First-principles data

When FeNiCu₂ [P4mm] is calculated with DFT-LDA (remark: doubtful: it includes the strain energy of another functional's geometry), the E_form is 0.07 eV atom⁻¹. When the (001) surface of V4Rh4Co [I4/mmm] (5.5 Å film) is calculated with DFT (PBEsol), the DOS near EF (about ±0.2 eV) is 1.351 states/eV per atom, the spin polarization ratio near the Fermi energy is 33.19 % and the maximum local spin moment is 0.985 μB.